DFT results

[PET-OMat-S (machine-learned potential)] Co2Ni2SiGe (P-6m2): shear modulus (Hill average) = 63.59 GPa, Young's modulus (Hill average) = 172.6 GPa, elastic constant C11 = 311.2 GPa, elastic constant C12 = 219.5 GPa, elastic constant C13 = 108.3 GPa, elastic constant C33 = 325.4 GPa
[GGA-PBEsol] Ba2TiSnO6 (Fm-3m, #225): shear modulus (Hill average) = 103.5 GPa, Young's modulus (Hill average) = 256.5 GPa, elastic constant C11 = 293.0 GPa, elastic constant C12 = 99.71 GPa, elastic constant C44 = 108.3 GPa
[rev-vdW-DF2] rhombohedral Sb2Se3: shear modulus (Hill average) = 24.32 GPa, Young's modulus (Hill average) = 60.06 GPa, elastic constant C11 = 88.40 GPa, elastic constant C12 = 23.51 GPa, elastic constant C13 = 23.28 GPa, elastic constant C33 = 42.84 GPa
[GGA-PBEsol] Ga2InSb3 (P3m1): shear modulus (Hill average) = 26.11 GPa, Young's modulus (Hill average) = 66.54 GPa, elastic constant C11 = 86.77 GPa, elastic constant C12 = 31.45 GPa, elastic constant C13 = 27.22 GPa, elastic constant C33 = 96.43 GPa
[GFN1-xTB (tight binding)] diamond-cubic Ge (Fd-3m): shear modulus (Hill average) = 33.76 GPa, Young's modulus (Hill average) = 87.15 GPa, elastic constant C11 = 104.9 GPa, elastic constant C12 = 51.71 GPa, elastic constant C44 = 39.59 GPa, Poisson's ratio (Hill average) = 0.291; vs observed: shear modulus = 53.82 GPa (298 K, quasi-isotropic), Young's modulus = 141 GPa (orientation average), C11 = 128.9 GPa (cubic, single crystal), C12 = 48 GPa (cubic, single crystal, 298 K), C44 = 67 GPa (single crystal, 293 K, ultrasonic), Poisson's ratio = 0.28
[SevenNet-0 (machine-learned potential)] WN (P6_3/mmc, #194): shear modulus (Hill average) = 131.8 GPa, Young's modulus (Hill average) = 356.4 GPa, energy relative to the wurtzite structure = -38.51 meV/atom; vs observed: WN (phase not stated): Young's modulus = 390 GPa (single crystal)
[PET-MAD-S 1.6 (machine-learned potential)] Y4PSe3 (Pm-3m, #221), on the lattice of Y4PS3: shear modulus (Hill average) = 45.68 GPa, Young's modulus (Hill average) = 120.0 GPa, elastic constant C11 = 276.8 GPa, elastic constant C12 = 22.51 GPa, elastic constant C44 = 19.16 GPa
[SevenNet-0 (machine-learned potential)] MgZnGe2O6 (R3, #146), on the lattice of MgZnSn2O6: shear modulus (Hill average) = 38.11 GPa, Young's modulus (Hill average) = 94.95 GPa, elastic constant C11 = 177.0 GPa, elastic constant C12 = 82.39 GPa, elastic constant C13 = 6.29 GPa, elastic constant C33 = 85.42 GPa